At the r2SCAN level, MgHfIn (space group P6_3/mmc) (remark: metallic, and in good metals electrons carry most of the heat) shows a bulk over shear modulus of 1.41, a longitudinal sound speed of 4.50 km/s, a transverse sound speed of 2.72 km/s, a mean sound speed of 3.00 km/s, a Debye temperature of 324 K and a minimum lattice thermal conductivity of 0.72 W/(m K).

According to r2SCAN, Ti2VSe4 (space group Cm) has a bulk over shear modulus of 1.54, a longitudinal sound speed of 4.76 km/s, a transverse sound speed of 2.81 km/s, a mean sound speed of 3.11 km/s, a Debye temperature of 341 K and a minimum lattice thermal conductivity of 0.78 W/(m K).

At the r2SCAN+U level, CuFeCrO4 (space group P4_122) shows a bulk over shear modulus of 2.42, a longitudinal sound speed of 7.15 km/s, a transverse sound speed of 3.69 km/s, a mean sound speed of 4.13 km/s, a Debye temperature of 564 K and a minimum lattice thermal conductivity of 1.7 W/(m K).

At the r2SCAN level, YRhPdSi2 (space group I-4m2) (remark: metallic, and in good metals electrons carry most of the heat) shows a bulk over shear modulus of 2.17, a longitudinal sound speed of 5.84 km/s, a transverse sound speed of 3.12 km/s, a mean sound speed of 3.49 km/s, a Debye temperature of 408 K and a minimum lattice thermal conductivity of 1.0 W/(m K).

At the r2SCAN+rVV10 level, La2SnSe4 (space group C2/m) shows a bulk over shear modulus of 2.32, a longitudinal sound speed of 3.44 km/s, a transverse sound speed of 1.80 km/s, a mean sound speed of 2.01 km/s, a Debye temperature of 189 K and a minimum lattice thermal conductivity of 0.39 W/(m K).

According to r2SCAN, Fe6Ge2Si (space group P-62m) (remark: metallic, and in good metals electrons carry most of the heat) has a bulk over shear modulus of 2.58, a longitudinal sound speed of 5.86 km/s, a transverse sound speed of 2.96 km/s, a mean sound speed of 3.32 km/s, a Debye temperature of 430 K and a minimum lattice thermal conductivity of 1.2 W/(m K).

According to r2SCAN, La3Ag2Zn (space group P4/mmm) (remark: metallic, and in good metals electrons carry most of the heat) has a bulk over shear modulus of 2.52, a longitudinal sound speed of 3.38 km/s, a transverse sound speed of 1.72 km/s, a mean sound speed of 1.93 km/s, a Debye temperature of 191 K and a minimum lattice thermal conductivity of 0.42 W/(m K).

According to r2SCAN, BaRhZn2Ga (space group P4/mmm) (remark: metallic, and in good metals electrons carry most of the heat) has a bulk over shear modulus of 2.10, a longitudinal sound speed of 4.27 km/s, a transverse sound speed of 2.30 km/s, a mean sound speed of 2.57 km/s, a Debye temperature of 270 K and a minimum lattice thermal conductivity of 0.61 W/(m K).

According to r2SCAN+rVV10, Ba4As2P (space group I-42d) (remark: metallic, and in good metals electrons carry most of the heat) has a bulk over shear modulus of 2.44, a longitudinal sound speed of 3.30 km/s, a transverse sound speed of 1.70 km/s, a mean sound speed of 1.90 km/s, a Debye temperature of 174 K and a minimum lattice thermal conductivity of 0.35 W/(m K).

According to r2SCAN, ordered ScIn0.8Ga0.2 (space group P4/mmm) (remark: metallic, and in good metals electrons carry most of the heat) has a bulk over shear modulus of 1.78, a longitudinal sound speed of 4.72 km/s, a transverse sound speed of 2.67 km/s, a mean sound speed of 2.97 km/s, a Debye temperature of 318 K and a minimum lattice thermal conductivity of 0.72 W/(m K).

According to r2SCAN, Ni2RhSb6 (space group P-31m) (remark: metallic, and in good metals electrons carry most of the heat) has a bulk over shear modulus of 1.58, a longitudinal sound speed of 4.82 km/s, a transverse sound speed of 2.82 km/s, a mean sound speed of 3.13 km/s, a Debye temperature of 335 K and a minimum lattice thermal conductivity of 0.75 W/(m K).

According to r2SCAN, Co4ZnAl5 (space group P4/mmm) (remark: metallic, and in good metals electrons carry most of the heat) has a bulk over shear modulus of 1.57, a longitudinal sound speed of 6.86 km/s, a transverse sound speed of 4.02 km/s, a mean sound speed of 4.46 km/s, a Debye temperature of 579 K and a minimum lattice thermal conductivity of 1.6 W/(m K).

At the r2SCAN+rVV10 level, C12H12Cl3N2Sb (space group P-1) shows a bulk over shear modulus of 2.83, a longitudinal sound speed of 3.55 km/s, a transverse sound speed of 1.74 km/s, a mean sound speed of 1.96 km/s, a Debye temperature of 256 K and a minimum lattice thermal conductivity of 0.76 W/(m K).

At the r2SCAN level, Ca2MgIn8 (space group P4/mmm) (remark: metallic, and in good metals electrons carry most of the heat) shows a bulk over shear modulus of 2.45, a longitudinal sound speed of 3.25 km/s, a transverse sound speed of 1.67 km/s, a mean sound speed of 1.87 km/s, a Debye temperature of 188 K and a minimum lattice thermal conductivity of 0.42 W/(m K).

At the r2SCAN level, VCuZn (space group I4mm) (remark: metallic, and in good metals electrons carry most of the heat) shows a bulk over shear modulus of 1.96, a longitudinal sound speed of 5.32 km/s, a transverse sound speed of 2.93 km/s, a mean sound speed of 3.27 km/s, a Debye temperature of 413 K and a minimum lattice thermal conductivity of 1.1 W/(m K).

At the r2SCAN level, V2CSb (space group R-3m) (remark: metallic, and in good metals electrons carry most of the heat) shows a bulk over shear modulus of 1.83, a longitudinal sound speed of 6.00 km/s, a transverse sound speed of 3.38 km/s, a mean sound speed of 3.76 km/s, a Debye temperature of 467 K and a minimum lattice thermal conductivity of 1.2 W/(m K).